Simulation summary

ωB97M-V/SMD//B3LYP-D4 predicts that splitting of SiF3–CH3 (a cluster mimicking low-k organosilica) at the Si–C bond by F⁻ in water (microsolvated by 4 extra waters, 1 mol/L etchant, associative route) (remark: this method missed its lab check) has a ΔGRC relative to isolated reactants (T = 25 °C) of 33.3 kJ mol⁻¹, a relative Gibbs energy of intermediate 1 (adduct, 25 °C, separated reactants = 0) of -4.9 kJ mol⁻¹, a ΔG(separated reactants → transition state 2) for forming the Si–O bond at 25 °C of 14.0 kJ mol⁻¹, a free energy of intermediate 2 (an adduct) with respect to the isolated reactants at 25 °C of 13.3 kJ mol⁻¹, a Gibbs energy of the third transition state relative to the separated reactants (Si-C breaks and H transfer, 25 °C) of 116.7 kJ/mol and a free energy of the product complex with respect to the isolated reactants at 25 °C of -108.2 kJ mol⁻¹.

ωB97M-V//ωB97X-D3(BJ) predicts that the gas-phase dissociative ionization e⁻ + PtMe3(OH) → PtMe2(OH)⁺ + CH3 + 2 e⁻ (remark: not checked against measurements) has a thermochemical threshold at 0 K of 9.97 eV.